DFT results

* wurtzite AlN in P63mc, vacancy of N, charge -2, spin 1/2, about Cs symmetry, nucleus: Al with 3 N at 1.93 to 1.96 Å, 2.74 Å from the atom with the most spin: r²SCAN on HSE06 geometries ²⁷Al CQ -8.23 MHz, local spin population from Voronoi analysis 0.085 electrons
* θ-Al2O3 in C2/m, interstitial H, charge 0, spin 1/2, about Cs symmetry, nucleus: Al with 4 O at 1.76 to 1.82 Å and 1 H at 1.98 Å, 1.98 Å from the atom with the most spin, mean of 2 alike: PBEsol on HSE06 geometries (remark: this charge is never the stable one) ²⁷Al CQ 4.32 MHz, local spin population from Voronoi analysis 0.029 electrons